K2GeAs2 (Ibam), electrons / r2SCAN with spin–orbit coupling (remark: The undoped crystal's own electrons and holes change the coefficient by 10 μV/K or more up to 10¹⁸ per cm³ at 900 K, and the second set's often at heavier doping and lower temperature too. Those values hang on the gap, and on giving electrons and holes the same relaxation time. r2SCAN usually makes a gap too narrow. HSE06 gives these bands a gap of 1.58 eV) / peak τ-scaled power factor σS²/τ at 300 K: 12 ×10¹⁰ W/(m K² s) / peak τ-scaled power factor σS²/τ at 600 K: 31 ×10¹⁰ W/(m K² s) / peak τ-scaled power factor σS²/τ at 900 K: 46 ×10¹⁰ W/(m K² s)
MgSeO3 (Pnma), electrons / r2SCAN with spin–orbit coupling / peak τ-scaled power factor σS²/τ at 300 K: 13 ×10¹⁰ W/(m K² s) / peak τ-scaled power factor σS²/τ at 600 K: 30 ×10¹⁰ W/(m K² s) / peak τ-scaled power factor σS²/τ at 900 K: 44 ×10¹⁰ W/(m K² s)
TaGa<sub>3</sub>Ca<sub>3</sub>Si<sub>2</sub>O<sub>14</sub> (P321), mobile holes (h⁺) / r2SCAN with spin–orbit coupling (remark: The holes are so heavy that they may hop rather than move in bands, which the calculation assumes) / peak τ-scaled power factor σS²/τ at 300 K: 15 ×10¹⁰ W/(m K² s) / peak τ-scaled power factor σS²/τ at 600 K: 15 ×10¹⁰ W/(m K² s) / peak τ-scaled power factor σS²/τ at 900 K: 14 ×10¹⁰ W/(m K² s)
ordered Mg<sub>0.25</sub>Cd<sub>0.75</sub>S (P-43m), electrons in the conduction band / r2SCAN with spin–orbit coupling / peak τ-scaled power factor σS²/τ at 300 K: 1.8 ×10¹⁰ W/(m K² s) / peak τ-scaled power factor σS²/τ at 600 K: 5.0 ×10¹⁰ W/(m K² s) / peak τ-scaled power factor σS²/τ at 900 K: 9.0 ×10¹⁰ W/(m K² s)
ScCuCaSeS<sub>2</sub> (Cmcm), mobile holes (h⁺) / HSE06 with spin–orbit coupling / peak thermoelectric power factor per relaxation time at 300 K for a thermopower magnitude of 100 μV/K or more: 8.7 ×10¹⁰ W/(m K² s)
Ta<sub>3</sub>InO<sub>9</sub> (P2<sub>1</sub>/m), electrons in the conduction band / HSE06 with spin–orbit coupling / peak thermoelectric power factor per relaxation time at 300 K for a thermopower magnitude of 100 μV/K or more: 4.5 ×10¹⁰ W/(m K² s)
K2WO4 (C2/m), electrons / HSE06 with spin–orbit coupling / peak τ-scaled power factor σS²/τ at 300 K: 3.4 ×10¹⁰ W/(m K² s) / peak τ-scaled power factor σS²/τ at 600 K: 9.4 ×10¹⁰ W/(m K² s) / peak τ-scaled power factor σS²/τ at 900 K: 15 ×10¹⁰ W/(m K² s)
TmNiSb (F-43m), electrons / HSE / peak τ-scaled power factor σS²/τ at 300 K: 21 ×10¹⁰ W/(m K² s) / peak τ-scaled power factor σS²/τ at 600 K: 53 ×10¹⁰ W/(m K² s) / peak τ-scaled power factor σS²/τ at 900 K: 88 ×10¹⁰ W/(m K² s)
Nb<sub>2</sub>Se<sub>9</sub> (P-1), mobile holes (h⁺) / r2SCAN with spin–orbit coupling (remark: The undoped crystal's own electrons and holes change the coefficient by 10 μV/K or more up to 10¹⁸ per cm³ at 600 K and up to 10¹⁹ at 900 K, and the second set's often at heavier doping and lower temperature too. Those values, of which some even have their sign reversed, hang on the gap, and on giving electrons and holes the same relaxation time. r2SCAN usually makes a gap too narrow. HSE06 gives these bands a gap of 1.48 eV) / peak τ-scaled power factor σS²/τ at 300 K: 7.0 ×10¹⁰ W/(m K² s) / peak τ-scaled power factor σS²/τ at 600 K: 9.0 ×10¹⁰ W/(m K² s) / peak τ-scaled power factor σS²/τ at 900 K: 8.5 ×10¹⁰ W/(m K² s)
cubic double perovskite WMgPb<sub>2</sub>O<sub>6</sub>, electrons in the conduction band / r2SCAN with spin–orbit coupling / peak thermoelectric power factor per relaxation time at 300 K for a thermopower magnitude of 100 μV/K or more: 16 ×10¹⁰ W/(m K² s)
TaMg<sub>2</sub>N<sub>3</sub> (C2/c), mobile holes (h⁺) / r2SCAN with spin–orbit coupling / peak τ-scaled power factor σS²/τ at 300 K: 3.7 ×10¹⁰ W/(m K² s) / peak τ-scaled power factor σS²/τ at 600 K: 12 ×10¹⁰ W/(m K² s) / peak τ-scaled power factor σS²/τ at 900 K: 26 ×10¹⁰ W/(m K² s)
Ca<sub>2</sub>PO<sub>3</sub>N (Pnma), electrons in the conduction band / r2SCAN with spin–orbit coupling / peak τ-scaled power factor σS²/τ at 300 K: 9.3 ×10¹⁰ W/(m K² s) / peak τ-scaled power factor σS²/τ at 600 K: 22 ×10¹⁰ W/(m K² s) / peak τ-scaled power factor σS²/τ at 900 K: 33 ×10¹⁰ W/(m K² s)
Li<sub>2</sub>SiO<sub>3</sub> (Cmc2<sub>1</sub>), mobile holes (h⁺) / r2SCAN with spin–orbit coupling / peak τ-scaled power factor σS²/τ at 300 K: 16 ×10¹⁰ W/(m K² s) / peak τ-scaled power factor σS²/τ at 600 K: 33 ×10¹⁰ W/(m K² s) / peak τ-scaled power factor σS²/τ at 900 K: 37 ×10¹⁰ W/(m K² s)
N<sub>2</sub>H<sub>8</sub>NaAlF<sub>6</sub> (Fm-3m), electrons in the conduction band / HSE06 with spin–orbit coupling / peak τ-scaled power factor σS²/τ at 300 K: 3.1 ×10¹⁰ W/(m K² s) / peak τ-scaled power factor σS²/τ at 600 K: 8.6 ×10¹⁰ W/(m K² s) / peak τ-scaled power factor σS²/τ at 900 K: 16 ×10¹⁰ W/(m K² s)
CoTiAs (Pnma), mobile holes (h⁺) / r2SCAN with spin–orbit coupling (remark: The undoped crystal's own electrons and holes change the coefficient by 10 μV/K or more up to 10²¹ per cm³ at 300 K, up to 10²¹ at 600 K and up to 10²¹ at 900 K, and the second set's often at heavier doping and lower temperature too. Those values, of which some even have their sign reversed, hang on the overlap, and on giving electrons and holes the same relaxation time. r2SCAN can close a real gap. HSE06 gives these bands no gap) / peak τ-scaled power factor σS²/τ at 300 K: 6.7 ×10¹⁰ W/(m K² s) / peak τ-scaled power factor σS²/τ at 600 K: 3.8 ×10¹⁰ W/(m K² s) / peak τ-scaled power factor σS²/τ at 900 K: 1.8 ×10¹⁰ W/(m K² s)
Al<sub>4</sub>ThC<sub>4</sub> (I4/m), mobile holes (h⁺) / HSE06 with spin–orbit coupling / peak τ-scaled power factor σS²/τ at 300 K: 10 ×10¹⁰ W/(m K² s) / peak τ-scaled power factor σS²/τ at 600 K: 33 ×10¹⁰ W/(m K² s) / peak τ-scaled power factor σS²/τ at 900 K: 59 ×10¹⁰ W/(m K² s)
Ag<sub>2</sub>O<sub>3</sub> (Fdd2), mobile holes (h⁺) / r2SCAN with spin–orbit coupling (remark: The undoped crystal's own electrons and holes change the coefficient by 10 μV/K or more up to 10¹⁹ per cm³ at 600 K and up to 10²⁰ at 900 K, and the second set's often at heavier doping and lower temperature too. Those values, of which some even have their sign reversed, hang on the gap, and on giving electrons and holes the same relaxation time. r2SCAN usually makes a gap too narrow. HSE06 gives these bands a gap of 1.71 eV) / peak τ-scaled power factor σS²/τ at 300 K: 15 ×10¹⁰ W/(m K² s) / peak τ-scaled power factor σS²/τ at 600 K: 22 ×10¹⁰ W/(m K² s) / peak τ-scaled power factor σS²/τ at 900 K: 21 ×10¹⁰ W/(m K² s)
LiSiBO<sub>4</sub> (I-4), mobile holes (h⁺) / r2SCAN with spin–orbit coupling / peak τ-scaled power factor σS²/τ at 300 K: 29 ×10¹⁰ W/(m K² s) / peak τ-scaled power factor σS²/τ at 600 K: 42 ×10¹⁰ W/(m K² s) / peak τ-scaled power factor σS²/τ at 900 K: 40 ×10¹⁰ W/(m K² s)
BiTeSe (C2/m), electrons in the conduction band / HSE06 with spin–orbit coupling / peak τ-scaled power factor σS²/τ at 300 K: 11 ×10¹⁰ W/(m K² s) / peak τ-scaled power factor σS²/τ at 600 K: 45 ×10¹⁰ W/(m K² s) / peak τ-scaled power factor σS²/τ at 900 K: 82 ×10¹⁰ W/(m K² s)
AlMg<sub>3</sub>CaNa<sub>3</sub>F<sub>14</sub> (R-3m), electrons in the conduction band / HSE06 with spin–orbit coupling / peak τ-scaled power factor σS²/τ at 300 K: 3.2 ×10¹⁰ W/(m K² s) / peak τ-scaled power factor σS²/τ at 600 K: 8.7 ×10¹⁰ W/(m K² s) / peak τ-scaled power factor σS²/τ at 900 K: 15 ×10¹⁰ W/(m K² s)
ordered AlSb<sub>0.125</sub>As<sub>0.875</sub> (F-43m), mobile holes (h⁺) / HSE06 with spin–orbit coupling / peak thermoelectric power factor per relaxation time at 600 K for a thermopower magnitude of 100 μV/K or more: 22 ×10¹⁰ W/(m K² s)
AlBiTeO<sub>6</sub> (P312), mobile holes (h⁺) / HSE06 with spin–orbit coupling / peak τ-scaled power factor σS²/τ at 300 K: 8.5 ×10¹⁰ W/(m K² s) / peak τ-scaled power factor σS²/τ at 600 K: 31 ×10¹⁰ W/(m K² s) / peak τ-scaled power factor σS²/τ at 900 K: 57 ×10¹⁰ W/(m K² s)
Ga2S3 (Imm2), electrons / HSE06 with spin–orbit coupling / peak thermoelectric power factor per relaxation time at 300 K for a thermopower magnitude of 100 μV/K or more: 2.1 ×10¹⁰ W/(m K² s) / peak thermoelectric power factor per relaxation time at 600 K for a thermopower magnitude of 100 μV/K or more: 6.7 ×10¹⁰ W/(m K² s)
ordered CdSnSb<sub>0.5</sub>P<sub>1.5</sub> (C2), electrons in the conduction band / r2SCAN with spin–orbit coupling (remark: The undoped crystal's own electrons and holes change the coefficient by 10 μV/K or more up to 10¹⁸ per cm³ at 900 K, and the second set's often at heavier doping and lower temperature too. Those values hang on the gap, and on giving electrons and holes the same relaxation time. r2SCAN usually makes a gap too narrow. HSE06 gives these bands a gap of 0.79 eV) / peak thermoelectric power factor per relaxation time at 300 K for a thermopower magnitude of 100 μV/K or more: 0.84 ×10¹⁰ W/(m K² s) / peak thermoelectric power factor per relaxation time at 600 K for a thermopower magnitude of 100 μV/K or more: 2.4 ×10¹⁰ W/(m K² s)